DFT results

a-Si3N4 with 4.3 NH2/nm² and 4.3 NH/nm², reaction [C4H6O2]H* + RuO4 → [C4H6O2]ORuO2(OH)* at a full inhibitor layer of butanoic acid (bound by nPrCOOH + NH2* → C4H7O2* + NH3; 4.3 per nm²), less one molecule per cell,, at a gas pressure of 10 Pa, in a 1.16 nm² simulation cell; transition-state theory on optB88-vdW//r²SCAN+rVV10 (remark: not checked against measurements; its edge-sharing tetrahedra may be unusually reactive; one patch of a glass that a learned potential made; the slab has a lower form; with estimated vibrations); log10(r_net / s⁻¹) per site at 150 °C, competing reactions neglected -5.4; log10(r_net / s⁻¹) per site at 250 °C, competing reactions neglected -4.3; log10(r_net / s⁻¹) per site at 350 °C, competing reactions neglected -5.1
amorphous SiO2 with an OH density of 4.1 per nm², holding the product of O-H* + MoCl5 → O-MoCl4* + HCl, reaction MoCl4* + H2 → MoHCl3* + HCl, at a gas pressure of 10 Pa, in a 1.45 nm² simulation cell; transition-state theory on r²SCAN+rVV10 (remark: not checked against measurements; from a constrained structure, not a true saddle; one patch of a glass that a learned potential made; the precursor's own reaction is doubtful; the slab has a lower form; with estimated vibrations); log10(r_net / s⁻¹) per site at 150 °C, competing reactions neglected -7.0; log10(r_net / s⁻¹) per site at 250 °C, competing reactions neglected -4.8; log10(r_net / s⁻¹) per site at 350 °C, competing reactions neglected -3.3; log10(r_net / s⁻¹) per site at 450 °C, competing reactions neglected -2.3
amorphous Al2O3 surface bearing 7.2 OH groups per nm², reaction Ru(tmm)(CO)3 → Ru(tmm)(CO)2* + CO (Ru(tmm)(CO)3 = tricarbonyl(trimethylenemethane)ruthenium), at a gas pressure of 10 Pa, in a 1.11 nm² simulation cell; transition-state theory on optB88-vdW//r²SCAN+rVV10 (remark: r2SCAN+rVV10 missed its lab check on sticking probabilities; a lower path may exist; one patch of a glass that a learned potential made; the slab has a lower form); log10(r_net / s⁻¹) per site at 150 °C, competing reactions neglected -7.8; log10(r_net / s⁻¹) per site at 250 °C, competing reactions neglected -6.4; log10(r_net / s⁻¹) per site at 350 °C, competing reactions neglected -5.4; log10(r_net / s⁻¹) per site at 450 °C, competing reactions neglected -4.6
clean (0001) facet of Ru, reaction CF3C2H4SH → C3H4F3S* + H* (by S-H scission), at a gas pressure of 10 Pa, in a 1.01 nm² simulation cell; transition-state theory on rev-vdW-DF2//r²SCAN+rVV10 (remark: this method missed its lab check on sticking probabilities; an upper limit; no saddle was found); log10(r_net / s⁻¹) per site at 150 °C, competing reactions neglected 4.4; log10(r_net / s⁻¹) per site at 250 °C, competing reactions neglected 4.3; log10(r_net / s⁻¹) per site at 350 °C, competing reactions neglected 4.3; log10(r_net / s⁻¹) per site at 450 °C, competing reactions neglected 4.2
amorphous HfO2 surface bearing 6.7 OH groups per nm², reaction O-H* + HfCp2Me2 → O-Hf(C5H5)Me2* + CpH (HfCp2Me2 = bis(cyclopentadienyl)dimethylhafnium) at a full inhibitor layer of aniline (bound by aniline + OH* → C6H6N* + H2O; 4.2 per nm²), at a gas pressure of 10 Pa, in a 1.19 nm² simulation cell; transition-state theory on rev-vdW-DF2//r²SCAN+rVV10 (remark: not checked against measurements; from a constrained structure, not a true saddle; one patch of a glass that a learned potential made; the final products' energy is unknown; with estimated vibrations); log10(r_net / s⁻¹) per site at 150 °C, competing reactions neglected -69.2; log10(r_net / s⁻¹) per site at 250 °C, competing reactions neglected -56.5; log10(r_net / s⁻¹) per site at 350 °C, competing reactions neglected -47.8
clean (110) facet of W, reaction Ru(EtCp)(dmpd) → Ru(dmpd)* + EtCp* (Ru(EtCp)(dmpd) = (2,4-dimethylpentadienyl)(ethylcyclopentadienyl)ruthenium), at a gas pressure of 10 Pa, in a 1.13 nm² simulation cell; transition-state theory on optB88-vdW//r²SCAN+rVV10 (remark: r2SCAN+rVV10 missed its lab check on sticking probabilities; a higher saddle may lie on the way; crowded by its periodic images; the adsorbed molecule has a nearly broken bond; the saddle may be that of another motion); log10(r_net / s⁻¹) per site at 150 °C, competing reactions neglected 3.1; log10(r_net / s⁻¹) per site at 250 °C, competing reactions neglected 4.1; log10(r_net / s⁻¹) per site at 350 °C, competing reactions neglected 4.1; log10(r_net / s⁻¹) per site at 450 °C, competing reactions neglected 4.0
AlN(0001) with 75% of the surface Al atoms bearing NH2 and 25% bearing NH3, reaction N-H* + HfCpCl3 → N-HfCl3* + CpH (HfCpCl3 = trichloro(cyclopentadienyl)hafnium), at a gas pressure of 10 Pa, in a 1.00 nm² simulation cell; transition-state theory on rev-vdW-DF2//r²SCAN+rVV10 (remark: this method missed its lab check on sticking probabilities; the polar slab has an unscreened field; the saddle may be that of another motion; with estimated vibrations); log10(r_net / s⁻¹) per site at 150 °C, competing reactions neglected -16.1; log10(r_net / s⁻¹) per site at 250 °C, competing reactions neglected -13.6; log10(r_net / s⁻¹) per site at 350 °C, competing reactions neglected -11.9; log10(r_net / s⁻¹) per site at 450 °C, competing reactions neglected -10.7
clean (110) facet of Mo, reaction MoO2Cl2 → MoO2Cl* + Cl* at a full inhibitor layer of trimethylamine (bound by NMe3 → C3H8N* + ½ H2; 3.3 per nm²), at a gas pressure of 10 Pa, in a 1.54 nm² simulation cell; transition-state theory on optB88-vdW//r²SCAN+rVV10 (remark: not checked against measurements; the product can fall back, so it assumes a further step that takes 1 s; with estimated vibrations); log10(r_net / s⁻¹) per site at 250 °C, competing reactions neglected -5.1; log10(r_net / s⁻¹) per site at 400 °C, competing reactions neglected -3.9; log10(r_net / s⁻¹) per site at 550 °C, competing reactions neglected -3.2